compound; system; theory; remark; result
M-phase (P21/c) ZrO₂ (110) film with 8 layers of metal ions and vacuum on both sides; 2 N substituted for 3 O, 1× per 39 Å² surface cell on each side; r²SCAN+rVV10; not checked against measurements; "mean bond length of O bound to 2 cations (at the surface) 2.07 Å; mean Bader charge of O bound to 2 cations (at the surface) -1.38 e; mean bond length of O bound to 3 cations (at the surface) 2.13 Å; mean Bader charge of O bound to 3 cations (at the surface) -1.32 e"
anion-doped polar o-Hf₀.₅Zr₀.₅O₂ with 3.12% of the anion sites occupied by N and 1.56% of the O sites vacant as charge compensation; zero stress, one Hf₁₆Zr₁₆O₆₁N₂ special quasirandom structure (SQS); r²SCAN+rVV10; not checked against measurements; theoretical band gap (counting any defect levels) 3.7 eV